Calculated properties

Q: What does r²SCAN give for the (210) facet of enargite (Cu3AsS4)?
A: The surface energy γ is 0.30 J m-2.

Q: What does r2SCANh give for Ta16AgLi15O48 in No. 2?
A: The theoretical energy gap including spin-orbit interaction is 3.18 eV, the mass density is 7.15 g/cm3 and the E_compound − E_competing phases is 111 meV per atom.

Task: estimate the r²SCAN result for NdLu2Ni9 in R-3m.
Answer: square root of the Fermi-surface average of v_F² 2.36 10⁵ m/s, Drude plasma frequency for E ∥ a 2.72 eV, ωp,b 2.72 eV and unscreened plasma frequency along c 2.82 eV

Q: What does r²SCAN give for GaBiO3 in No. 161?
A: The cell volume per atom is 12.2 Å³ per atom.

Task: estimate the PBEsol result for the (112) surface of CuCrO4 in Cmcm.
Answer: surface energy γ 0.37 J m-2

Task: estimate the r2SCAN+rVV10 result for the (20-23) surface of CsK2 in P63/mmc (remark: perhaps lowered by a distortion).
Answer: surface energy γ 0.13 J m-2

Task: estimate the r2SCAN+rVV10, quasi-harmonic to first order result for InBiTe2 in No. 166.
Answer: r²SCAN orientation-averaged coefficient of linear thermal expansion at 300 K 20.9 ×10⁻⁶ K⁻¹, mode-averaged Grüneisen parameter at 300 K calculated with the r²SCAN functional 1.80 and thermal pressure coefficient αK_T at 300 K calculated with r²SCAN 2.24 MPa/K

Task: estimate the HSE06 result for IrAgF6 in No. 148.
Answer: theoretical smallest valence-to-conduction band separation at the same k-point 1.39 eV

Task: estimate the r²SCAN result for BeZnSi2N4 in No. 7.
Answer: electron DOS mass 0.40 m_e, density of states effective mass of holes mdh 3.92 m_e, minimum energy separation to the next conduction band for states near the CBM 0.99 eV, effective electron mass mn* in the direction of lowest mass 0.39 m_e, largest principal value of the conduction-band effective mass tensor 0.44 m_e and energy separation between the CBM and the opposite-spin conduction band edge 0.00 eV

Q: What does band alignment in G0W0 (on r2SCAN's bands) give for the (001) facet of NbTi2AlSr4O12 in No. 139 (remark: from the mean of two faces 2.4 eV apart)?
A: The IP (G0W0) is 6.31 eV and the G0W0 electron affinity of the most stable surface is 2.38 eV.

Q: What does r²SCAN give for the (101) facet of CaSrSi3 in No. 63?
A: The surface energy γ is 0.65 J m-2.

Task: estimate the r2SCAN+rVV10 result for SrAgSF in P4/nmm.
Answer: enthalpy of formation -2.30 eV atom⁻¹

Q: What does r²SCAN give for La2AuSi3 in Fmmm?
A: The mass density is 6.88 g/cm3, the E_compound − E_competing phases is -42 meV per atom, the crystal binding energy relative to isolated atoms is 5.12 eV atom⁻¹ and the total density of states (TDOS) at EF is 0.35 per eV per atom.

Q: What does the study of doping limits (r2SCAN, against HSE06's band edges) give for ZnErCsSe3 in No. 63?
A: The E_CBM − E_pin for n-type doping is 0.62 eV and the p-type pinning level E_pin − E_VBM is -0.29 eV.

Q: What does r²SCAN give for a neutral O vacancy in NbCuO3 in No. 12 (O-rich limit)?
A: The formation energy is 4.63 eV.

Task: estimate the G₀W₀@r2SCAN (with r2SCAN's spin-orbit coupling added) result for SrWN3 in P1.
Answer: theoretical G0W0+SOC direct band gap 2.26 eV and theoretical energy difference between the lowest direct and fundamental quasiparticle gaps (G₀W₀ including spin–orbit coupling) 0.28 eV